DFT results

## Ga3AlN3P (space group Cm)
PET-MAD-S 1.6 (machine-learned potential) results
incompressibility: 152 GPa

## Fe4CoPt2Ni (space group Cm)
optB88-vdW results
average DOS within approximately ±0.2 eV of the Fermi level: 0.882 states/eV per atom
spin polarisation near the Fermi level: -34.48 %
largest local magnetic moment (spin contribution): 2.708 μB

## trigonal ZnMgPI (space group P3m1, trigonal), +1.6% biaxial strain in the (0001) plane, other dimensions held
AM05 results
E$_{strain}$: 4.848 meV atom⁻¹
half-trace of the in-plane stress tensor (compression negative): 1.560 GPa

## wurtzite aluminum arsenide, on the lattice of GaAs
DFT-HSE06 results
calculated minimum direct energy gap: 2.389 eV
experimental value: unstrained AlAs (F-43m): smallest direct gap 3.1 eV (0 K, at zone centre)

## monoclinic Ti$_5$HfN$_6$ (space group C2/m, monoclinic), +1.6% uniaxial strain along [100]
TPSS results
average DOS within approximately ±0.4 eV of the Fermi level: 0.400 states/eV per atom

## B2 MnAu
DFT-PBEsol results
remark: not the ground state
average volume per atom: 15.9 A^3/atom

## tetragonal Zr$_2$BiKO$_6$ (space group I-42m, tetragonal)
DFT-r2SCAN results
density: 6.360 g cm⁻³
mean NN distance: 2.198 Å
lattice constant a: 5.723 Å
average of the 6 shortest interatomic distances from the Zr site: 2.102 Å

## InGa3As3Sb (space group Cm), +1.5% uniaxial strain along [001]
DFT (LDA) results
average volume per atom: 25.4 A^3/atom

## cubic In$_4$Si$_3$O$_{12}$ (space group I-43d, cubic)
DFT-PBEsol results
remark: doubtful
harmonic mean of the directional hole effective masses: 5.928 m0

## tetragonal Ti$_2$YLuO$_6$ (space group P4/mmm, tetragonal), on the lattice of LuYAl2O6
DFT-r2SCAN results
average DOS within approximately ±0.2 eV of the Fermi level: 0.316 states/eV per atom

## rhombohedral MnPt (space group R-3m, rhombohedral)
DFT-PBEsol results
remark: not the ground state
total-energy difference E − E_P4/mmm: 192.5 meV atom⁻¹
ν$_H$: 0.344
isotropic aggregate V$_P$: 4.247 km/s
transverse wave speed c$_T$ in a polycrystalline solid: 2.072 km/s
θ$_D$ from the mean sound velocity: 284.6 K

## rhombohedral TaSi$_4$C$_5$ (space group R3m, rhombohedral)
DFT-PBE results
average volume per atom: 11.3 A^3/atom